First-principles data

tetragonal Cs2MnSnTe4 in No. 121
functional: DFT (r2SCAN)
maximum local magnetic moment: 4.45 μ_B
magnetization: 0.00 T
energy of the lowest non-ferromagnetic order relative to the ferromagnetic state: -11 meV per magnetic atom

orthorhombic SmMg5Tl3 in No. 38
functional: DFT (r2SCAN)
mean atomic volume: 24.3 Å³/atom

trigonal NaLu2HF6 in No. 143
functional: a learned potential, on a structure that the potential relaxed and DFT didn't
volume of the MLFF-optimized structure without DFT optimization: 11.72 Å³/atom
MLFF formation energy E_form of the MLFF-optimised structure without DFT re-optimisation: -3.624 eV per atom
MLIP energy above competing phases (MLIP-relaxed structure, no DFT relaxation): 31 meV per atom

trigonal LiMn4AsS3 in No. 156
functional: DFT (r2SCAN)
total magnetic moment per atom: 0.00 Bohr magnetons per atom